Crystal  Case  Method  Remark  ΔE<sub>diss</sub>(0 K) [eV]
POI<sub>2</sub> → POI + I (gas phase)  -  B2GP-PLYP-D3(BJ)//ωB97X-D3(BJ)  not checked against measurements  0.62
gas-phase dissociation ZnEt2(OH2) → ZnEt2 + H2O  -  ωB97M-V//ωB97X-D3(BJ)  not checked against measurements  0.23
the gas-phase dissociation GeCl2(NH2) → GeCl2 + NH2  -  r2SCAN-D4//ωB97X-D3(BJ)  not checked against measurements  1.67
gas-phase dissociation MoO2Cl2(NHMe2) → MoOCl2(NHMe2) + O  -  PBE0-D3(BJ)//ωB97X-D3(BJ)  not checked against measurements; a ground state's spin is unsure  5.40
gas-phase dissociation ZnEtBr → ZnBr + C2H5  -  B2GP-PLYP-D3(BJ)//ωB97X-D3(BJ)  not checked against measurements  2.83
the gas-phase dissociation C2F5Cl → C2F5 + Cl  parent molecule: chloropentafluoroethane  PBE0-D3(BJ)//ωB97X-D3(BJ)  not checked against measurements  3.51
gas-phase dissociation Bi(NMe2)2 → Bi(NMe2) + NMe2  -  r2SCAN-D4//ωB97X-D3(BJ)  not checked against measurements; a ground state's spin is unsure  1.28
unimolecular gas-phase decomposition of In(OAc)<sub>3</sub> to In(OAc)<sub>2</sub> + OAc  -  B2GP-PLYP-D3(BJ)//ωB97X-D3(BJ)  not checked against measurements  4.13
the gas-phase dissociation ZrCl2(OMe) → ZrCl(OMe) + Cl  -  PBE0-D3(BJ)//ωB97X-D3(BJ)  not checked against measurements; a ground state's spin is unsure  5.32
the gas-phase dissociation AlClI → AlCl + I  -  CCSD(T)//ωB97X-D3(BJ)  not checked against measurements  1.48
gas-phase dissociation MoCl4(PMe3)2 → MoCl3(PMe3)2 + Cl  -  r2SCAN-D4//ωB97X-D3(BJ)  not checked against measurements  3.35
BCl(NH<sub>3</sub>) → B(NH<sub>3</sub>) + Cl (gas phase)  -  r2SCAN-D4//ωB97X-D3(BJ)  not checked against measurements  4.86
gas-phase dissociation Si(OEt) → Si + OEt  -  B2GP-PLYP-D3(BJ)//ωB97X-D3(BJ)  not checked against measurements; a structure keeps a stray imaginary mode  4.55
IrF<sub>2</sub>(NH<sub>2</sub>) → IrF(NH<sub>2</sub>) + F (gas phase)  -  ωB97M-V//ωB97X-D3(BJ)  not checked against measurements; a ground state's spin is unsure  3.75
Bi(OH) → Bi + OH (gas phase)  -  CCSD(T)//ωB97X-D3(BJ)  not checked against measurements  2.67
CoCl(CO) → Co(CO) + Cl (gas phase)  -  PBE0-D3(BJ)//ωB97X-D3(BJ)  not checked against measurements  4.74